First-principles data

Crystal; Space group; System; Functional; Remark; Result; experiment
YSc2N3; Pmmn; (100) surface, 4.9 Å film; r2SCAN+SOC; doubtful: it includes the strain energy of another functional's geometry; E_surf 3.06 J m-2; -
FeB-type GeZr(0 0 1) surface; -; 8.1 Å thick; r²SCAN; -; E_surf 1.38 J m-2; -
CrMo2NPt; #123; -; r²SCAN; doubtful; "DOS within ~0.4 eV of EF 0.730 states/eV per atom; spin polarization around the Fermi energy 0.04 %; highest spin magnetic moment among all atomic sites 2.156 μ_B"; -
corundum-type In2S3; -; iridium incorporated on the indium sublattice (Ir_In), 1 in every 12 substituted; HSE; -; "computed widest DOS gap near the Fermi level EF 1.344 eV; computed energy gap between occupied and unoccupied states 1.344 eV"; undoped In2S3 (β, I41/amd): band gap = 2.0 eV